Calculations on rhombohedral Mg2Cu3Sb in R-3m, No. 166 with HISS yield a density of states within about 0.2 eV of the Fermi level of 0.232 states/eV per atom.
Calculations on monoclinic B2BrI5 in Pm, No. 6 with HSE06+D3 yield a shortest distance from Br to its first shell of neighbours of 1.895 Å and a longest distance from Br to its first shell of neighbours of 1.895 Å.
With r²SCAN, we obtain for trigonal MgCd2P2 in P-3m1, No. 164 a density of 5.020 g/cm³, a mean distance to the nearest neighbour of 2.653 Å, a lattice constant a of 4.182 Å, a lattice constant c of 6.794 Å and a mean distance from the P site to its 7 nearest neighbours of 2.738 Å.
Calculations on trigonal Ca2CuZn6 in P-3m1, No. 164 with HSE06 yield an energy of formation of -0.17 eV/atom.